Calculations on Ba2FeCu3Ga10 (Cm) (at 7.5 GPa) with r2SCAN yield a unit-cell edge length a of 10.55 Å, a lattice constant b of 6.935 Å, a lattice parameter c of 8.027 Å, a calculated density of 7.436 g/cm3, an average nearest-neighbor distance ⟨dNN⟩ of 2.467 Å and a minimum first-shell distance around Cu of 2.307 Å.